## Cr adatom on Al(111)
r2SCAN+rVV10 results
distance to the closest Al atom at the energetically most favorable site: 2.64 angstrom
adatom height at the lowest-energy site, relative to the outermost atom of the clean surface: 2.03 angstrom
abs(μ_spin) on the adatom (Hirshfeld, lowest site): 4.60 Bohr magnetons
hcp-site energy referenced to the fcc site: -0.019 eV